DFT results

We ran harmonic transition-state theory on optB88-vdW//rev-vdW-DF2 on the reaction CoCp(CO)2* → Co(CO)2* + (Cp)* on Co/Si-terminated CoSi(100) precovered with 1.9 (Cp) per nm² (1.56 nm² cell) (remark: the same calculation in rev-vdW-DF2 missed its lab check on clean surfaces' barriers; the barrier may be far too high, as the path may not begin at the reactant's lowest pose; may be too fast, as any rise to the separated fragments isn't counted) and found that its log10 of the reactive sticking coefficient at 300 °C, neglecting site blocking by the layer is 0.0.

When aqueous-phase scission of the indium–nitrogen bond in In(NH2)2(NH3)-NHIn(NH2)2(NH3) (a molecular model for InN) by the F⁻ ion (3 further explicit waters, etchant at 1 mol/L, a path on which the metal first binds the new group) is calculated with ωB97M-V/SMD//B3LYP-D4 (remark: this method missed its lab check; the metal has fewer neighbors than in many solids, so may react far more easily than its film; the metal may hold too few waters; ωB97M-V's barriers on metals are below measured ones; forms with a further bridge, which can be much lower, were left out), the contribution of the gas-phase electronic energy to Δ‡G at T = 25 °C is 128.7 kJ mol⁻¹, the continuum solvation contribution to the Gibbs energy of activation at 25 °C is -74.4 kJ mol⁻¹, the zero-point component ΔE_ZPE of the Gibbs activation energy at 25 °C is -7.7 kJ mol⁻¹, the thermal correction to ΔH‡ at 25 °C (ZPE not included) is 2.4 kJ mol⁻¹ and the -TΔS term in the Gibbs free energy barrier at 25 °C is -5.8 kJ mol⁻¹.

When the gas-phase dissociation TeCl(NEt2)⁺ → TeCl + NEt2⁺ (rearranged) is calculated with ωB97M-V//ωB97X-D3(BJ) (remark: not checked against measurements; the ion is at best metastable), the dissociation energy at 0 K is -0.67 eV.

When the band of the O-H stretch of weakly hydrogen-bonded OH bonded to Si (2 modes per cell) at the reacting site before the step O-SiMe3* + [AlMe2(OiPr)]2 → O-Al2Me3(OiPr)2* + SiMe4 (earlier: SiMe3(NMe2) binds at O-H and loses NMe2 as HNMe2) on α-cristobalite SiO2(101) surface with 4.9 single silanol groups per nm² (1.6 nm² cell) is calculated with PBEsol (remark: not checked against measurements; rough, from few k-points), the integrated IR absorption intensity per cell, summed over both in-plane polarisations is 990 km/mol.